| Formula | Case | Functional | Remark | Result |
|---|---|---|---|---|
| MgZnO2 (Pmc21) with Cl on 3.12% of the O sites (1.3×10²¹ cm⁻³) | ordered alloy, periodic array of neutral dopants, site beside 2 Mg and 2 Zn, at the undoped r2SCAN lattice, site symmetry m | r²SCAN | not checked against measurements; another form is close in energy, and other methods may prefer it | average bond length around Cl 2.412 angstrom; smallest interatomic separation between Cl and its nearest neighbors (NN) 2.382 angstrom; largest first-shell Cl–neighbor separation 2.495 angstrom; deviation of the chlorine position from the ideal site 0.11 angstrom; average distance from the original host atom to its nearest neighbors before substitution 1.977 angstrom; mean linear eigenstrain of the cell 0.776 % |
| wurtzite CdS (P63mc) with Cl on 1.39% of the S sites (2.8×10²⁰ cm⁻³) | periodic array of neutral dopants, at the undoped r2SCAN+rVV10 lattice, site symmetry 3m | r²SCAN | not checked against measurements | average bond length around Cl 2.758 angstrom; smallest interatomic separation between Cl and its nearest neighbors (NN) 2.752 angstrom; largest first-shell Cl–neighbor separation 2.777 angstrom; deviation of the chlorine position from the ideal site 0.00 angstrom; average distance from the original host atom to its nearest neighbors before substitution 2.534 angstrom |